DFT results

HfVSi [P4/nmm] / r²SCAN / magnetic moment 0.0 μ_B/atom
SrIn [Pm3̄m] / r²SCAN / magnetic moment 0.0 μ_B/atom
Ac2MgO4 [I4/mmm] / HSE06 / magnetic moment 0.0 μ_B/atom
Hf₄Mo₃Pt [Im3̄m] / PBE / magnetic moment 0.0 μ_B/atom
Pb2FeVO6 [I4mm] / r²SCAN+U / magnetic moment 0.0 μ_B/atom
Bi₂O₂(C₄O₄) [C2/m] / r²SCAN+rVV10 / magnetic moment 0.0 μ_B/atom
Zr4ONCl4 [P-3m1] / vdW-DF3-opt2 / magnetic moment 0.0 μ_B/atom
LiNiCuSi [F4̄3m] / r²SCAN / magnetic moment 0.0 μ_B/atom
CsI2F3 [I4/mmm] / r²SCAN+rVV10 / magnetic moment 0.0 μ_B/atom
LaYCF [R3̄m] / r²SCAN / magnetic moment 0.0 μ_B/atom
Li₃PtSi [R3m] / PBEsol / magnetic moment 0.0 μ_B/atom
NbSb [P-6m2] / r²SCAN+rVV10 / magnetic moment 0.0 μ_B/atom
CaAc₃P₂Te₂ [R3̄m] / r²SCAN / magnetic moment 0.0 μ_B/atom
Rb₂AgTaS₄ [Fddd] / r²SCAN+rVV10 / magnetic moment 0.0 μ_B/atom
ThRhBi [P6₃mc] / r²SCAN+rVV10 / magnetic moment 0.0 μ_B/atom
LiOCN (lithium cyanate) [R3m] / r²SCAN+D4 / magnetic moment 0.0 μ_B/atom